When Cs2NpO2Cl4 (C2/m) is calculated with r²SCAN+rVV10, the effective electron mass in the b direction is 3.0 m₀.
We ran r²SCAN+U on honeycomb layered Co₂Na₃SbO₆ and found that its m_e* at 3° from a is 0.40 m₀, its effective electron mass in the b direction is 0.41 m₀ and its effective mass of electrons at an angle of 3° to the normal of the ab plane is 0.68 m₀.
When VC₂O₆ (P1̄) is calculated with r²SCAN+U+rVV10, the m_e* at 7° from a is 1.3 m₀ and the electron effective mass m* along a direction tilted 6° from the reciprocal axis b* is 5.1 m₀.
We ran r2SCAN on PuPoO₄ (I4₁/amd) and found that its electron effective mass in the ab plane is 27 m₀.
When marcasite FeS₂ is calculated with r2SCAN, the electron effective mass along the a axis is 1.4 m₀, the effective electron mass in the b direction is 1.5 m₀ and the electron effective mass m_e* along the c direction is 1.6 m₀.
When MnKTeO₆ (P312) is calculated with r2SCAN, the electron effective mass in the ab plane is 1.8 m₀ and the electron effective mass m_e* along the c direction is 16 m₀.
We ran r2SCAN on MgLiKS₂ (I4̄m2) and found that its electron effective mass in the ab plane is 0.31 m₀ and its electron effective mass m_e* along the c direction is 0.38 m₀.
We ran r²SCAN+rVV10 on UFr₂S₄ (I4/mmm) and found that its electron effective mass in the ab plane is 1.6 m₀.